{"compound": "TiAs2", "space_group": "Pnnm", "system": "r2SCAN structure, axes c < a < b", "method": "DFT-HSE06", "G/A (ballistic) across (001) [×10¹⁵ S/m²]": 0.101, "G/A (ballistic) across (100) [×10¹⁵ S/m²]": 0.0707, "G/A (ballistic) across (010) [×10¹⁵ S/m²]": 0.132, "G/A (ballistic) across (110) [×10¹⁵ S/m²]": 0.0936, "G/A (ballistic) across (101) [×10¹⁵ S/m²]": 0.101, "G/A (ballistic) across (011) [×10¹⁵ S/m²]": 0.105}
{"compound": "a-InGaZnO (In:Ga:Zn = 4:2:3)", "system": "O atom (bonded to 2 In and 1 Ga; 3.10 Å from the defect) at interstitial H (charge -1; as a hydroxyl; nearest metals Zn at 2.5 Å, Zn at 2.5 Å, In at 2.6 Å, In at 2.9 Å and In at 3.0 Å)", "method": "DFT-r2SCAN", "remark": "not checked against measurements; a learned potential made the glass; it may ionize in a larger cell; metals trap two of the electrons, and in HSE06 such forms are almost never as stable as charge +1; without the cell's charged background, about 0.2 eV higher per unit of positive charge; with the core hole its sign may differ", "ΔE_B(O 1s, initial state) with respect to the pristine-film O average [eV]": -0.64, "O 1s BE shift (initial state only, same atom, defective minus pristine) [eV]": -0.96}